Simulation summary

We ran HSE06, on the structure from r²SCANh on rhombohedral CuTaO$_3$ (space group R$\bar{3}$c, No. 167) and found that its HSE06 electronic dielectric constant is 6.00.
We ran a learned potential (on structures that it relaxed and DFT didn't) on Cu2TiTe3 (space group C2/m) (ion: Cu, by: vacancy, directions: 1) and found that its Cu vacancy migration barrier along the lowest-energy path (machine-learning potential) is 0.53 eV.
When hexagonal KZnSb (space group P6$_3$/mmc, No. 194) is calculated with r²SCAN+rVV10, the volumetric mass density is 4.12 g/cc, the formation energy ΔE$_{cp}$ relative to the most competing phases is -99 meV atom⁻¹ and the energy of cohesion is 2.30 eV atom⁻¹.
When rhombohedral lithium antimonate (space group R$\bar{3}$, No. 148) is calculated with PBEsol, with the gap widened to HSE06's, the electronic dielectric constant with a scissor shift to the HSE06 band gap is 3.2 and the ε$_{static}$ (E$_g$ widened to the HSE06 value) is 10.2.
When the (100) surface of La3BiO7 (space group Cmcm) is calculated with r²SCAN+rVV10, the surface energy per unit area is 1.23 J/m2.
When wurtzite-derived Zn$_3$WN$_4$ is calculated with r²SCAN+rVV10, the volumetric mass density is 7.50 g/cc, the formation energy ΔE$_{cp}$ relative to the most competing phases is -172 meV atom⁻¹ and the energy of cohesion is 4.53 eV atom⁻¹.
We ran G0W0@r²SCAN on tetragonal ordered Ga$_{0.75}$Al$_{0.25}$P (space group I$\bar{4}$2m, No. 121) and found that its hole complexity factor (G0W0) is 2.3, its hole mass m$_h$ at the G_0W_0 level (min. over directions) is 0.55 mₑ, its maximum directional hole effective mass (G₀W₀) is 0.57 mₑ, its assured Fermi surface complexity factor for holes from G0W0 is 2.3 and its assured DOS mass m$_d$* for holes from G₀W₀ is 0.97 mₑ.
We ran G0W0@r²SCAN on niobium tin carbide MAX phase and found that its G0W0 band narrowing at the Fermi level (r2SCAN starting point) is 0.00 %, its G0W0 occupied bandwidth (r2SCAN starting point) is 11.13 eV and its G0W0 quasiparticle weight at the Fermi level (r2SCAN starting point) is 0.729.
We ran r²SCAN+U on hexagonal FeInO$_3$ (space group P6$_3$/mmc, No. 194) and found that its shear modulus G is 75 GPa and its elastic modulus is 198 GPa.
When rhombohedral Sc$_5$Zr$_3$N$_8$ (space group R$\bar{3}$m, No. 166) is calculated with r2SCAN, the enthalpy of formation is -2.13 eV atom⁻¹.
When zircon-type lutetium arsenate is calculated with Boltzmann equation in r²SCAN, the fractional contribution of intermode tunnelling to κ$_{ph}$ at room temperature from the phonon Boltzmann equation in r2SCAN is 2.99 %, the max-to-min anisotropy ratio of the phonon thermal conductivity at room temperature from r²SCAN BTE calculations is 1.28, the minimum principal component of κ$_{ph}$(300 K) from the BTE at the r²SCAN level is 9.74 W/m-K, the mean fractional phonon linewidth at room temperature from r²SCAN Boltzmann transport calculations is 1.39 % and the average lattice thermal conductivity at room temperature (r2SCAN) is 10.65 W/m-K.
We ran r2SCAN on Ca3(BO3)2 (space group Pnnm) and found that its net magnetization is 0.00 μB per atom.